{"formula": "chromium diboride", "sg": "P63/mmc", "case": "(10-11) surface, no spin", "xc": "r2SCAN", "γ_surf [J/m²]": 2.95}